Simulation summary

Within Boltzmann equation in r2SCAN, orthorhombic In2Sr3P4 (Pnnm) is found to have a fractional contribution of intermode tunnelling to κ_ph at room temperature from the phonon Boltzmann equation in r2SCAN of 4.53 %, a κ_L anisotropy (max/min) at room temperature from the r²SCAN phonon BTE of 2.32, a lattice thermal conductivity along the least conductive direction at room temperature (r2SCAN) of 1.95 W/m-K, a mean relative spectral width of the phonon modes at room temperature from Boltzmann transport theory at the r²SCAN level of 1.70 % and an average lattice thermal conductivity at room temperature from the Boltzmann transport equation with r2SCAN of 2.81 W/m-K.
Within r2SCAN, from the Fermi surface, orthorhombic SnRh2Si (Pmmn) is found to have a mean plasma frequency of 5.43 eV.
SrCu3O4 (Cmmm) was studied in r2SCAN+U, where its crystallographic density D_x equals 5.34 g cm⁻³ and its E_hull (compound itself excluded from the hull) equals 24 meV/atom.
Within the Boltzmann equation for a metal (on r2SCAN's electron-phonon coupling, with PBEsol's spin-orbit correction), hexagonal Hf3AlN2 (P6_3/mmc) is found to have a conduction-electron mean free path at room temperature calculated with r2SCAN plus any correction for spin-orbit interaction of 5.2 nm, a ρ_ph(300 K) from r2SCAN with any SOC correction of 54.30 uOhm cm, a r2SCAN resistivity of a square wire of width 8 nm at room temperature, including any spin-orbit correction of 67.2 uOhm cm, an electron mean free time in the Drude model at room temperature of 11.86 fs, a ratio of worst-direction to best-direction resistivity in r2SCAN, after any SOC correction of 1.41 and a phonon-limited resistivity at room temperature along the most conductive direction (r2SCAN, with any spin-orbit correction) of 49.00 uOhm cm.
The (10-10) surface of BaPd3Sn2 (P6mm) was studied in r2SCAN, where its surface energy per unit area equals 0.7 J m⁻².
orthorhombic Zn2CdSe3 (Imm2) (temperature: 300) was studied in Boltzmann equation in r2SCAN+rVV10, where its r²SCAN+rVV10 κ_l,avg at room temperature equals 7.23 W/m-K, its κ_lat along the lowest-conductivity axis (T = 300 K, BTE, r²SCAN) equals 6.78 W/m-K, its κ_L anisotropy (max/min) at room temperature from the r²SCAN phonon BTE equals 1.18, its mean relative spectral width of the phonon modes at room temperature from Boltzmann transport theory at the r²SCAN level equals 1.61 % and its fractional contribution of intermode tunnelling to κ_ph at room temperature from the phonon Boltzmann equation in r2SCAN equals 1.43 %.
Within r2SCAN+rVV10, BiOS (I4/mmm) is found to have a crystallographic density D_x of 7.64 g cm⁻³, an E_hull (compound itself excluded from the hull) of 81 meV/atom and a cohesive energy per atom of 3.75 eV/atom.
Within r2SCAN+rVV10, trigonal CdMgSeS (P3m1) is found to have a total magnetic moment per atom of 0.0 Bohr magnetons per atom.
triclinic TeSeBr (P-1) was studied in r2SCAN+rVV10 (remark: without scattering by electrons), where its phononic thermal conductivity κ_ph parallel to the crystallographic a axis at room temperature from the BTE at the r2SCAN level equals 2.26 W/m-K, its κ_L along b at room temperature (r2SCAN, phonon BTE) equals 0.48 W/m-K, its c-axis phonon thermal conductivity κ_ph at room temperature (Boltzmann transport equation, r²SCAN meta-GGA) equals 0.45 W/m-K, its mean κ_lat at room temperature with no phonon–isotope scattering (r2SCAN phonon BTE) equals 0.99 W/m-K and its largest eigenvalue of κ_lat (r2SCAN, phonon BTE, T = 300 K) equals 2.26 W/m-K.
Within a device simulation on DFT inputs, monoclinic ScOF (wavelength: 193, thickness: 2000, diameter: 50, bias: 3, gap: HSE06, bands: semilocal, electron mobility: 2, hole mobility: 1.5) (remark: with an input set by hand) is found to have a μ_e in the photodiode of 2.0 cm²/Vs and a hole mobility in the photodiode of 1.5 cm²/Vs.
Sb4S3 (R-3m) was studied in r2SCAN+D4, with independent particles, where its extinction coefficient κ of the film at a wavelength of 248 nm equals 2.76 and its film n at 248 nm equals 1.32.
Zn2WO4(SeO3) (P21) was studied in r2SCAN, where its largest eigenvalue of κ_lat (r2SCAN, phonon BTE, T = 300 K) equals 1.34 W/m-K.
Ca7LaN3 (P3m1) was studied in r2SCAN, where its r2SCAN resistivity of a square wire of width 8 nm at room temperature, including any spin-orbit correction equals 38.9 uOhm cm, its r2SCAN Drude scattering time τ of electrons at room temperature, including any SOC correction equals 44.3 fs, its phonon-limited resistivity at 77 K from the Ziman formula (r2SCAN, including any spin-orbit correction) equals 2.79 uOhm cm, its Drude plasma energy at the r2SCAN level, with any correction for the spin-orbit interaction equals 2.35 eV, its (1/ρ)(dρ/dT) of the phonon-limited resistivity at room temperature in r2SCAN with any SOC correction equals 0.380 % per K and its ρ_max/ρ_min over crystal directions equals 6.16.
Within r2SCAN+U, GdVO4 (I41/amd) is found to have a theoretical Kane energy at the minimum direct band gap of 0.00 eV, a theoretical offset of the absorption edge above E_g of 0.26 eV, a birefringence value (Δn) at λ = 589 nm of 0.209 and a RI at 589 nm of 2.25.
orthorhombic CoCu2O3 (Pmmn) was studied in r2SCAN, where its compression modulus equals 117 GPa.
Within Boltzmann equation in r2SCAN+U, O'3-NaNiO2 (C2/m) (temperature: 300, grain: 20) is found to have a mean relative phonon linewidth at room temperature (BTE, r2SCAN+U) of 1.64 % and a relative contribution of phonon coherences to the lattice thermal conductivity at room temperature (BTE, r2SCAN+U) of 1.25 %.